DFT results

InCl [P2₁/m] was studied in PBE, where its highest zone-centre vibration of the computed cell equals 121.7 cm⁻¹.

Within PBE+D3(BJ), CsRbCd2Br6 [Fm-3m] is found to have a highest zone-centre vibration of the computed cell of 182.3 cm⁻¹.

Re₂RbCsN₄F₄ [C2] was studied in PBEsol, where its highest zone-centre vibration of the computed cell equals 1006 cm⁻¹.

Rb2SnI6 [Fm-3m] was studied in PBEsol, where its highest zone-centre vibration of the computed cell equals 161.1 cm⁻¹.

Within MACE-MPA-0 (machine-learned potential), AlB₃N₄ [P4̄3m] is found to have a highest zone-centre vibration of the computed cell of 977.3 cm⁻¹ and an energy of mixing from BN and AlN in the F-43m structure of 297.0 meV/atom.

Within MACE-MPA-0 (machine-learned potential), a two-dimensional (2D) nanosheet of ordered Mg₀.₅Zn₀.₅Cl₂ is found to have a highest zone-centre vibration of the computed cell of 328.0 cm⁻¹.

KNaSbNbO6 [F-43m] was studied in RPBE, where its highest zone-centre vibration of the computed cell equals 810.6 cm⁻¹.

Within PET-OMat-S (machine-learned potential), WIn₃ [Fm3̄m] is found to have a highest zone-centre vibration of the computed cell of 117.2 cm⁻¹.